Calculated properties

- AlLiSi5 (space group Cmc21): time-dependent r2SCAN main peak position of the TDDFT energy-loss function 15.5 eV
- Ga4Ca3C6 (space group P6/mmm): r²SCAN magnetic moment per atom 0.0 μB per atom
- InZnCdOF5 (space group Cmmm): r2SCAN+rVV10 magnetic moment per atom 0.0 μB per atom
- LaTiSbO6 (space group P312): r²SCAN optical dielectric constant calculated with r2SCAN 4.24
- Cu6K4O5 (space group P-62c): r2SCAN+U formation energy from the elements -1.0 eV per atom
- W2Ir3B5 (space group Amm2): a learned potential, on a structure that the potential relaxed and DFT didn't MLIP-relaxed volume (no DFT relaxation) 10.71 Å^3/atom, formation energy from a machine-learning potential on its own relaxed structure without DFT relaxation -0.134 eV per atom, MLP-predicted formation energy with respect to competing phases for a structure relaxed by the MLP only, without DFT 197 meV atom⁻¹
- HgAu3 (space group Pm-3m): GGA-PBEsol modulus of elasticity in shear 13 GPa, E-modulus 38 GPa
- alpha-WB (space group I41/amd): r2SCAN, intrinsic part, bands filled at 300 K r²SCAN intrinsic SHC for a spin current polarized along its flow direction 39 ħ/e S/cm, spin-Hall conductivity (SHC) at the r²SCAN level -202 ħ/e S/cm
- WVO5 (space group P4/nmm): r2SCAN+U (remark: the magnetic order is undecided) magnetic moment per atom 0.1 μB per atom
- Co5Ta2Hf3Li3Ge5 (space group C2): r2SCAN+rVV10 calculated E_gap 1.3 eV
- TaAu2CuTe4 (space group P-42c): AMSET without the carriers' screening of phonons (r2SCAN's bands fitted to HSE06's, with spin-orbit coupling) polar optical phonon (POP) fraction of intrinsic electron scattering at 600 K 86 %, best-to-worst-axis S²σ ratio at 600 K from AMSET, at the electron concentration that maximizes the best-axis S²σ 4.2, (S²σ)_max along the best-performing axis (n-type, T = 600 K, AMSET) 14.9 μW/(cm K²), AMSET n-type conductivity at 600 K for n = 10¹⁹ cm⁻³ 20 S/cm, AMSET carrier mobility at an n-type doping level of 10¹⁹ cm⁻³ and T = 600 K 12 cm²/(V s)
- Lu2CrTh3O12 (space group Cm): r²SCAN modulus of elasticity in shear 52 GPa, E-modulus 135 GPa
- calcite CaCO3(10-17) surface: r²SCAN γ_surf 0.7 J m-2 [expt.: CaCO3 (R-3c): surface energy = 0.23 J/m² (single crystal, solid-vapour)]
- TcNb5Ge4 (space group P4/m): r²SCAN K_0 189 GPa
- Sr2MgBi2 (space group Cmc21), temperature: 600, bands: hse06, carriers: holes, doping: 19: r2SCAN's bands fitted to HSE06's (with spin-orbit coupling) HSE06+SOC band gap of the bands used 0.47 eV
- Be2Ni3O8 (space group R-3m): r2SCAN+U+rVV10 lowest hole effective mass in any crystal direction 3.33 m0, m_h* along the heaviest direction 9.46 m0, energy separation between the VBM and the opposite-spin valence band edge 0.00 eV, energy separation to the next band at the valence band maximum 0.26 eV